{"formula": "Sc substituting for Al at the Σ5 (210)[001] symmetric tilt grain boundary in L12 Al3Sc", "case": "substituting for Al 3.9 Å from the boundary plane, one antisite atom per 1.12 nm²", "xc": "DFT-r2SCAN", "remark": "not checked against measurements", "segregation energy from a substitutional site in bulk Al3Sc (negative if bound) [eV]": -0.32}